Task: estimate the DFT-r2SCAN result for hafnium tungstate [C2/c].
Answer: formation energy -2.7 eV/atom

Task: estimate the r2SCAN+D4 result for GaWTe₃ (gallium tungsten telluride) [P3].
Answer: formation energy -0.2 eV/atom